When Si-site Sn in Si2N2O (Cmc21) (net spin 1 μB at charge -1 and 0 μB at charge -2) is calculated with DD-r²SCAN (remark: one charge is never the lowest (negative U); one vibration describes it poorly; such values missed their lab check), the Huang–Rhys factor for lattice relaxation after the charge-state change -2 → -1, evaluated in charge state -1 is 68, the effective phonon energy ħΩ in charge state -1, along the -1/-2 configuration coordinate is 31 meV, the Huang–Rhys factor for lattice relaxation after the charge-state change -1 → -2, evaluated in charge state -2 is 38, the effective phonon energy ħΩ in charge state -2, along the -1/-2 configuration coordinate is 48 meV and the PL FWHM (0 K, hole capture, initial charge -2) is 0.59 eV.

When a pair made of the O vacancy and Si-site B in low quartz (SiO2) (net spin 1 μB at charge 0 and 0 μB at charge -1) is calculated with HISS (remark: the pair isn't bound at some charges; one vibration describes it poorly; such values missed their lab check), the Huang–Rhys factor for lattice relaxation after the charge-state change -1 → 0, evaluated in charge state 0 is 130, the effective phonon energy ħΩ in charge state 0, along the 0/-1 configuration coordinate is 22 meV, the Huang–Rhys factor for lattice relaxation after the charge-state change 0 → -1, evaluated in charge state -1 is 52, the effective phonon energy ħΩ in charge state -1, along the 0/-1 configuration coordinate is 33 meV, the emission linewidth at 0 K for electron capture by the 0 charge state is 0.52 eV and the PL FWHM (0 K, hole capture, initial charge -1) is 0.67 eV.

When a pair made of an interstitial H atom and the O vacancy in bixbyite In2O3 (net spin 1 μB at charge +2 and 0 μB at charge +1, in a metastable form at charge +2) is calculated with DD-r²SCAN (remark: one charge is never the lowest (negative U); the pair isn't bound at some charges; one vibration describes it poorly; from an extrapolated curve; such values missed their lab check), the Huang–Rhys factor for lattice relaxation after the charge-state change +1 → +2, evaluated in charge state +2 is 25 and the Huang–Rhys factor for lattice relaxation after the charge-state change +2 → +1, evaluated in charge state +1 is 32.

When an interstitial Au atom in GaN (net spin 0 μB at charge +1 and 1 μB at charge 0, in a metastable form at charge +1) is calculated with DD-r²SCAN (remark: one vibration describes it poorly; such values missed their lab check), the Huang–Rhys factor for lattice relaxation after the charge-state change 0 → +1, evaluated in charge state +1 is 54, the effective phonon energy ħΩ in charge state +1, along the +1/0 configuration coordinate is 15 meV, the effective phonon energy ħΩ in charge state 0, along the +1/0 configuration coordinate is 21 meV and the PL FWHM (0 K, hole capture, initial charge 0) is 0.35 eV.

When Al-site Ge in AlN (net spin 1 μB at charge 0 and 0 μB at charge -1) is calculated with DD-r²SCAN (remark: one charge is never the lowest (negative U); one vibration describes it poorly; such values missed their lab check), the Huang–Rhys factor for lattice relaxation after the charge-state change -1 → 0, evaluated in charge state 0 is 32, the effective phonon energy ħΩ in charge state 0, along the 0/-1 configuration coordinate is 41 meV, the Huang–Rhys factor for lattice relaxation after the charge-state change 0 → -1, evaluated in charge state -1 is 32, the effective phonon energy ħΩ in charge state -1, along the 0/-1 configuration coordinate is 56 meV and the PL FWHM (0 K, hole capture, initial charge -1) is 0.51 eV.

We ran r²SCAN on an interstitial Co atom in monoclinic HfO2 (net spin 0 μB at charge -1 and 1 μB at charge -2) (remark: a lower electronic state was found; one charge is never the lowest (negative U); one vibration describes it poorly; one charge would lose its carrier to a band; from an extrapolated curve; such values missed their lab check) and found that its Huang–Rhys factor for lattice relaxation after the charge-state change -1 → -2, evaluated in charge state -2 is 59.

When O-site As in beta-Ga2O3 (on the O site with 4 Ga neighbours at a mean 2.01 Å, net spin 1 μB at charge +4 and 0 μB at charge +3) is calculated with DD-r²SCAN (remark: it has rearranged away from the named sites; one charge is never the lowest (negative U); an unsure charge correction; one vibration describes it poorly; such values missed their lab check), the Huang–Rhys factor for lattice relaxation after the charge-state change +3 → +4, evaluated in charge state +4 is 53, the effective phonon energy ħΩ in charge state +4, along the +4/+3 configuration coordinate is 28 meV, the Huang–Rhys factor for lattice relaxation after the charge-state change +4 → +3, evaluated in charge state +3 is 58, the effective phonon energy ħΩ in charge state +3, along the +4/+3 configuration coordinate is 24 meV and the emission linewidth at 0 K for electron capture by the +4 charge state is 0.43 eV.

When Zn-site Pd in ZnO (net spin 2 μB at charge +2 and 3 μB at charge +1) is calculated with HSE06 (remark: a lower electronic state was found; one vibration describes it poorly; from an extrapolated curve; such values missed their lab check), the Huang–Rhys factor for lattice relaxation after the charge-state change +1 → +2, evaluated in charge state +2 is 34.

When a pair made of an interstitial F atom and a lattice vacancy in Si (net spin 0 μB at charge +1 and 1 μB at charge 0) is calculated with HISS (remark: one vibration describes it poorly; such values missed their lab check), the Huang–Rhys factor for lattice relaxation after the charge-state change 0 → +1, evaluated in charge state +1 is 19, the effective phonon energy ħΩ in charge state +1, along the +1/0 configuration coordinate is 16 meV, the Huang–Rhys factor for lattice relaxation after the charge-state change +1 → 0, evaluated in charge state 0 is 0.59, the effective phonon energy ħΩ in charge state 0, along the +1/0 configuration coordinate is 12 meV, the emission linewidth at 0 K for electron capture by the +1 charge state is 0.07 eV and the PL FWHM (0 K, hole capture, initial charge 0) is 0.05 eV.

When La-site Mn in hexagonal La2O3 (P-3m1) (net spin 3 μB at charge +1 and 4 μB at charge 0, in a metastable form at charge +1) is calculated with r²SCAN (remark: one charge is never the lowest (negative U); may be a broken-symmetry spin state; one vibration describes it poorly; from an extrapolated curve; such values missed their lab check), the Huang–Rhys factor for lattice relaxation after the charge-state change 0 → +1, evaluated in charge state +1 is 42.

We ran HISS on Zr-site Os in baddeleyite (ZrO2) (net spin 0 μB at charge -2 and 1 μB at charge -3, in a metastable form at charge -2) (remark: a lower electronic state was found; one charge is never the lowest (negative U); one vibration describes it poorly; from an extrapolated curve; such values missed their lab check) and found that its Huang–Rhys factor for lattice relaxation after the charge-state change -2 → -3, evaluated in charge state -3 is 150.

We ran r²SCAN on a carbon divacancy in 4H-SiC (on the hexagonal site of C and the quasi-cubic site of C, net spin 1 μB at charge +3 and 0 μB at charge +2) (remark: the pair isn't bound at some charges; one vibration describes it poorly; such values missed their lab check) and found that its Huang–Rhys factor for lattice relaxation after the charge-state change +2 → +3, evaluated in charge state +3 is 23, its effective phonon energy ħΩ in charge state +3, along the +3/+2 configuration coordinate is 23 meV, its Huang–Rhys factor for lattice relaxation after the charge-state change +3 → +2, evaluated in charge state +2 is 12 and its effective phonon energy ħΩ in charge state +2, along the +3/+2 configuration coordinate is 41 meV.

When an interstitial H atom in β-Si3N4 (net spin 0 μB at charge +1 and 1 μB at charge 0, in a metastable form at charge +1) is calculated with HISS (remark: a lower electronic state was found; one charge is never the lowest (negative U); one vibration describes it poorly; such values missed their lab check), the Huang–Rhys factor for lattice relaxation after the charge-state change 0 → +1, evaluated in charge state +1 is 14, the effective phonon energy ħΩ in charge state +1, along the +1/0 configuration coordinate is 356 meV and the effective phonon energy ħΩ in charge state 0, along the +1/0 configuration coordinate is 70 meV.

When the O vacancy in InGaZnO4 (P2/m) (with its cations ordered, on the O site with 3 In + 1 Zn neighbours at a mean 2.12 Å, net spin 1 μB at charge +1 and 0 μB at charge 0, in a metastable form at charge 0) is calculated with HISS (remark: one charge is never the lowest (negative U); one vibration describes it poorly; such values missed their lab check), the Huang–Rhys factor for lattice relaxation after the charge-state change 0 → +1, evaluated in charge state +1 is 62, the effective phonon energy ħΩ in charge state +1, along the +1/0 configuration coordinate is 19 meV, the Huang–Rhys factor for lattice relaxation after the charge-state change +1 → 0, evaluated in charge state 0 is 45, the effective phonon energy ħΩ in charge state 0, along the +1/0 configuration coordinate is 18 meV and the PL FWHM (0 K, hole capture, initial charge 0) is 0.44 eV.

We ran HSE06 on O-site Br in alpha-Al2O3 (R-3c) (net spin 0 μB at charge +1 and 1 μB at charge 0) (remark: one charge is never the lowest (negative U); one vibration describes it poorly; such values missed their lab check) and found that its Huang–Rhys factor for lattice relaxation after the charge-state change 0 → +1, evaluated in charge state +1 is 73, its effective phonon energy ħΩ in charge state +1, along the +1/0 configuration coordinate is 39 meV, its effective phonon energy ħΩ in charge state 0, along the +1/0 configuration coordinate is 34 meV and its PL FWHM (0 K, hole capture, initial charge 0) is 0.67 eV.

We ran HISS on the Zr vacancy in ordered Hf0.5Zr0.5O2 (Pc) (net spin 0 μB at charge 0 and 1 μB at charge -1) (remark: the same atoms are lower as another defect; a lower electronic state was found; one vibration describes it poorly; from an extrapolated curve; such values missed their lab check) and found that its Huang–Rhys factor for lattice relaxation after the charge-state change 0 → -1, evaluated in charge state -1 is 150.

We ran HISS on a S substitutional in Ge (net spin 1 μB at charge +1 and 0 μB at charge 0) (remark: it has rearranged away from the named sites; one vibration describes it poorly; such values missed their lab check) and found that its Huang–Rhys factor for lattice relaxation after the charge-state change 0 → +1, evaluated in charge state +1 is 36, its effective phonon energy ħΩ in charge state +1, along the +1/0 configuration coordinate is 15 meV, its Huang–Rhys factor for lattice relaxation after the charge-state change +1 → 0, evaluated in charge state 0 is 16 and its effective phonon energy ħΩ in charge state 0, along the +1/0 configuration coordinate is 15 meV.

When an interstitial Ni atom in GaAs (net spin 1 μB at charge +1 and 0 μB at charge 0, in a metastable form at charge 0) is calculated with r²SCAN (remark: one charge would lose its carrier to a band; one vibration describes it poorly; from an extrapolated curve; such values missed their lab check), the Huang–Rhys factor for lattice relaxation after the charge-state change 0 → +1, evaluated in charge state +1 is 47.

When O-site S in MgO (net spin 0 μB at charge +2 and 1 μB at charge +1) is calculated with r²SCAN (remark: the spin is unsure; one charge would lose its carrier to a band; one vibration describes it poorly; from an extrapolated curve; such values missed their lab check), the Huang–Rhys factor for lattice relaxation after the charge-state change +1 → +2, evaluated in charge state +2 is 10.